AlGa3N4 in P-43m, (001) plane strained biaxially by +0.8% by PET-OMat-S (machine-learned potential) -> isotropic average of the lattice thermal conductivity tensor at 300 K 102.2 W/(m K), in-plane (⊥ c) lattice thermal conductivity at 300 K 102.6 W/(m K), κL along the c axis at 300 K 101.3 W/(m K), isotropic average of the lattice thermal conductivity tensor at 300 K in the absence of isotopic disorder 111.4 W/(m K)